r2SCAN gives Ta8Au (I4/mmm) a mass per unit volume of 16.97 g cm⁻³, a decomposition energy ΔEd (compound minus competing phases) of -7 meV/atom, an E_coh per atom of 7.51 eV/atom and a D(EF) of 0.69 per eV per atom.
r2SCAN gives Sr2CuFeO6 (P4/mmm) a mass per unit volume of 5.82 g cm⁻³, a decomposition energy ΔEd (compound minus competing phases) of 50 meV/atom and a D(EF) of 0.29 per eV per atom.
r²SCAN+rVV10 gives CsPrSe₂ (R3̄m, no. 166) a mass per unit volume of 5.16 g cm⁻³ and a decomposition energy ΔEd (compound minus competing phases) of -121 meV/atom.
r2SCAN gives AgTiZr (P4/nmm, no. 129) a mass per unit volume of 7.18 g cm⁻³, a decomposition energy ΔEd (compound minus competing phases) of 23 meV/atom, an E_coh per atom of 4.47 eV/atom and a D(EF) of 0.66 per eV per atom.
optB86b-vdW gives Na₂Pb₃S₄ (C2/m, no. 12) a mass per unit volume of 5.34 g cm⁻³ and a decomposition energy ΔEd (compound minus competing phases) of 45 meV/atom.
r²SCAN+U predicts that Gd₂MoO₆ (C2/c, no. 15) has a mass per unit volume of 7.07 g cm⁻³ and a decomposition energy ΔEd (compound minus competing phases) of -51 meV/atom.
r2SCAN gives AsBi₃Se₃ (P2₁/m, no. 11) a mass per unit volume of 7.21 g cm⁻³, a decomposition energy ΔEd (compound minus competing phases) of 49 meV/atom and an E_coh per atom of 2.73 eV/atom.
r²SCAN+rVV10 predicts that TiSn23Ge8Te32 (Cm) has a mass per unit volume of 6.25 g cm⁻³, a decomposition energy ΔEd (compound minus competing phases) of 41 meV/atom and an E_coh per atom of 3.30 eV/atom.
r²SCAN+rVV10 predicts that Ba₃O₆Y₂ (I4/mmm, no. 139) has a mass per unit volume of 5.61 g cm⁻³, a decomposition energy ΔEd (compound minus competing phases) of 57 meV/atom and an E_coh per atom of 6.25 eV/atom.
rev-vdW-DF2 predicts that NY₂ (P3̄m1, no. 164) (spin-restricted) has a mass per unit volume of 5.10 g cm⁻³ and a D(EF) of 1.173 per eV per atom.
r2SCAN gives Ga₉NSb₈ (P1, no. 1) a mass per unit volume of 5.59 g cm⁻³, a decomposition energy ΔEd (compound minus competing phases) of 125 meV/atom, an E_coh per atom of 2.97 eV/atom and a D(EF) of 0.00 per eV per atom.
PBEsol gives C₂Mo₃ (R3̄c, no. 167) a mass per unit volume of 9.02 g cm⁻³, a decomposition energy ΔEd (compound minus competing phases) of 65 meV/atom and a D(EF) of 0.76 per eV per atom.
r²SCAN+rVV10 predicts that LaOSe₂Te (P4/nmm, no. 129) has a mass per unit volume of 6.20 g cm⁻³, a decomposition energy ΔEd (compound minus competing phases) of -13 meV/atom, an E_coh per atom of 4.76 eV/atom and a D(EF) of 0.14 per eV per atom.
r²SCAN+rVV10 gives MgZn2Te3 (Cc) a mass per unit volume of 4.99 g cm⁻³, a decomposition energy ΔEd (compound minus competing phases) of 14 meV/atom and an E_coh per atom of 2.78 eV/atom.
r2SCAN gives NaZnGe (P-6m2) a mass per unit volume of 4.61 g cm⁻³, a decomposition energy ΔEd (compound minus competing phases) of 26 meV/atom, an E_coh per atom of 2.28 eV/atom and a D(EF) of 0.18 per eV per atom.
r²SCAN+rVV10 predicts that AuCsSeTe₂ (C2/c, no. 15) has a mass per unit volume of 6.19 g cm⁻³, a decomposition energy ΔEd (compound minus competing phases) of 53 meV/atom and an E_coh per atom of 2.97 eV/atom.
PBEsol predicts that BaMg₁₂ (I4/mmm, no. 139) has a mass per unit volume of 2.18 g cm⁻³, a decomposition energy ΔEd (compound minus competing phases) of 5 meV/atom and a D(EF) of 0.43 per eV per atom.
r2SCAN gives SY₂ (P4/nmm, no. 129) a mass per unit volume of 4.49 g cm⁻³, a decomposition energy ΔEd (compound minus competing phases) of 11 meV/atom, an E_coh per atom of 5.24 eV/atom and a D(EF) of 0.34 per eV per atom.
r2SCAN predicts that D022 tantalum trialuminide has a mass per unit volume of 6.97 g cm⁻³, a decomposition energy ΔEd (compound minus competing phases) of -119 meV/atom, an E_coh per atom of 5.04 eV/atom and a D(EF) of 0.16 per eV per atom. In experiments on TaAl3 (I4/mmm), the density is 6.92 g/cm³ (X-ray density) and the cohesive energy is 4.79 eV per atom (DO22, derived from heat of formation).
r2SCAN gives TaMnIr2 (Fm-3m) a mass per unit volume of 16.78 g cm⁻³, a decomposition energy ΔEd (compound minus competing phases) of 55 meV/atom, an E_coh per atom of 6.90 eV/atom and a D(EF) of 0.39 per eV per atom.
r2SCAN predicts that Sc2MnNi3 (P63/mmc) has a mass per unit volume of 6.26 g cm⁻³, a decomposition energy ΔEd (compound minus competing phases) of -13 meV/atom, an E_coh per atom of 4.63 eV/atom and a D(EF) of 0.53 per eV per atom.
r²SCAN+rVV10 predicts that Ag₈Cd₃S₄Se₁₂Sn₄W (Cm, no. 8) has a mass per unit volume of 5.72 g cm⁻³, a decomposition energy ΔEd (compound minus competing phases) of 126 meV/atom and an E_coh per atom of 3.32 eV/atom.
r2SCAN predicts that Y2Ge2O7 (P21/c) has a mass per unit volume of 4.69 g cm⁻³, a decomposition energy ΔEd (compound minus competing phases) of 61 meV/atom and an E_coh per atom of 6.05 eV/atom.
r²SCAN+rVV10 gives As₃LaTh₂ (C2/m, no. 12) a mass per unit volume of 8.30 g cm⁻³, a decomposition energy ΔEd (compound minus competing phases) of 2 meV/atom, an E_coh per atom of 6.05 eV/atom and a D(EF) of 0.46 per eV per atom.
PBEsol predicts that C₃Cr₂Ta₂ (C2/m, no. 12) has a mass per unit volume of 11.18 g cm⁻³, a decomposition energy ΔEd (compound minus competing phases) of 3 meV/atom and a D(EF) of 0.48 per eV per atom.
r2SCAN gives strontium metasilicate (SrSiO₃) (Pm3̄m, no. 221) a mass per unit volume of 5.55 g cm⁻³, a decomposition energy ΔEd (compound minus competing phases) of 278 meV/atom and an E_coh per atom of 5.99 eV/atom. When SrSiO3 (monoclinic, C2/c) is measured, the density is 3.65 g/cm³.
r2SCAN predicts that F₃₆PdY₁₁ (P1, no. 1) has a mass per unit volume of 5.32 g cm⁻³, a decomposition energy ΔEd (compound minus competing phases) of 69 meV/atom and an E_coh per atom of 5.86 eV/atom.
r2SCAN predicts that Ba₃Cr₂MoO₉ (P6₃/mmc, no. 194) has a mass per unit volume of 6.41 g cm⁻³, a decomposition energy ΔEd (compound minus competing phases) of -50 meV/atom and an E_coh per atom of 5.74 eV/atom.
r2SCAN gives MnNa₄O₄ (P1̄, no. 2) a mass per unit volume of 2.96 g cm⁻³, a decomposition energy ΔEd (compound minus competing phases) of 17 meV/atom and an E_coh per atom of 3.87 eV/atom.
r²SCAN+rVV10 gives chalcopyrite cadmium tin diarsenide a mass per unit volume of 5.65 g cm⁻³, a decomposition energy ΔEd (compound minus competing phases) of -52 meV/atom and an E_coh per atom of 2.90 eV/atom. Measurements on it find a density of 5.71 g/cm³ (chalcopyrite, 298 K).
r2SCAN predicts that AsBiO₅Pb (P1̄, no. 2) has a mass per unit volume of 7.34 g cm⁻³, a decomposition energy ΔEd (compound minus competing phases) of -6 meV/atom and an E_coh per atom of 4.17 eV/atom.
r²SCAN+U predicts that LaMnO₆SbSr (P2₁, no. 4) has a mass per unit volume of 6.24 g cm⁻³ and a decomposition energy ΔEd (compound minus competing phases) of -25 meV/atom.